First-principles data

* bare Cu(111), reaction Ru(tmm)(CO)3 → Ru(tmm)(CO)2* + CO* (Ru(tmm)(CO)3 = tricarbonyl(trimethylenemethane)ruthenium) at a full inhibitor layer of trichloro(propyl)silane (bound by Si(nPr)Cl3 → SiC3H7Cl2* + Cl*; 2.0 per nm²), less one molecule per cell,, 1.48 nm² cell: r2SCAN+rVV10 (remark: the inhibitors move aside, over an unknown barrier) partial charge of the reacting Cu atom at the transition state from Bader analysis 0.13 e, partial charge of the reacting Ru atom at the transition state from Bader analysis 0.63 e, partial charge of the reacting C atom at the transition state from Bader analysis 0.73 e